Computed values

When a silicon–silicon defect pair (Si_{Hf}–Si_{Hf}) in monoclinic HfO₂ (total spin moment of 1 μB in the +1 charge state and 0 μB in the 0 charge state) is calculated with HSE06 (remark: such energies were too low in their lab check), the vertical photoluminescence energy for electron capture at charge +1 is 3.00 eV.
We ran LAK ΔSCF on r2SCAN geometries on an N atom (bonded to 1 C at 1.42 Å and 4 Ti at 2.16 to 2.22 Å; bonded to the added C; in the electrode's outer plane) at C on O's site (1.0 Å outside the electrode's outer plane) in a stack of m-HfO₂(010) with TiN(001) top and bottom electrodes and 7.5 additional O atoms per nm² (remark: atoms' shifts narrowly missed their lab check; one small model of the interface; includes a wider rearrangement of the stack; atoms move off their sites) and found that its change in the same atom's N 1s binding energy on introducing the defect is 1.59 eV.
When SiH₃Cl* → SiH₃* + Cl* on δ-Ni₂Si(100) (b < a < c), Ni-terminated, 13.4 Si nm⁻² precoverage (periodic surface cell of 1.05 square nanometres) is calculated with RPBE//rev-vdW-DF2 (remark: not checked against measurements; the surface itself rearranges), the surface reaction energy ΔE, each adsorbate in its own cell is -1.40 eV.
We ran one-shot HSE06 on r2SCAN+rVV10 orbitals and geometries on a free-standing TiO₂(110) thin film (rutile, P42/mnm, 6 cation layers) (bare 2×1 supercell of 38 Å² with 2 Nd substituting for Ti and 1 O vacancy, dopants in cation layer 2 from the surface) (remark: not checked against measurements; one-shot gaps come out too wide in this compound; the k-mesh can miss a band edge; 4f levels left out) and found that its depth of the conduction band minimum below the vacuum level of the face near the dopants is 4.51 eV, its electron affinity χ on the far side of the film is 4.34 eV and its computed band-gap energy (counting any surface states) is 4.0 eV.
When a bismuth-on-silicon substitution in beta-Si₃N₄ (charge -2, spin 1/2, about Cs symmetry, nucleus: Si with 4 N at 1.67 to 1.77 Å, 2.92 Å from the atom with the most spin, mean of 2 alike) is calculated with r2SCAN on HSE06 geometries, the N↑ − N↓ in the atom's Voronoi cell is 0.020 electrons.
When substitutional F on the N site at a mixed-type threading dislocation with b = a + c in hexagonal GaN (space group P6₃mc) (1/3⟨11-23⟩ dislocation on (11̄00), line parallel to [0001], energetically preferred core among those found, defect–defect distance along the line 10.4 Å) is calculated with r²SCAN (remark: this method missed its lab check in Si; may not be converged with the cell's size; the clean core glided as it trapped holes), the dislocation binding energy for a Fermi level 0.5 eV above the valence band maximum, positive if attractive is 2.57 eV and the dislocation binding energy for a Fermi level 1.99 eV above the valence band maximum, positive if attractive is 3.98 eV.
We ran r2SCAN-D4//ωB97X-D3(BJ) on the gas-phase protolysis AlCl3 + CH3C(O)OH → Al(CH3C(O)O)Cl2 + HCl and found that its molar reaction enthalpy ΔrH at T = 298 K is -70.3 kJ/mol.
We ran r2SCAN+rVV10 on the reaction PCl2* → PCl* + Cl* (decomposition of an adsorbed fragment; the group's Cl moves to a surface Ge atom that is two bonds from its site, and its P atom bonds to a surface Ge atom that is bonded to its site) at neighbouring atoms of two dimers in one row (Ge-PCl2 and Ge-Cl) on otherwise bare Ge(001)-(2×1) (2.56 nm² simulation cell) (remark: this method missed its lab check on barriers; a spin crossing wasn't calculated) and found that its forward activation energy is 0.50 eV and its energy barrier of the reverse step is 1.08 eV.